Computed values

- TaWMoP3 (P-6, #174): DFT (r2SCAN) formation energy -0.72 eV/atom
- Ta3VC2 (P3m1, #156): DFT (PBEsol) formation energy -0.60 eV/atom
- BeZnS2 (P3m1, #156): DFT (PBEsol) formation energy -0.90 eV/atom
- B2 CoAl (Pm-3m): MACE-MPA-0 (machine-learned potential) formation energy -0.61 eV/atom [observed: formation enthalpy -108.4 kJ/mol (B2)]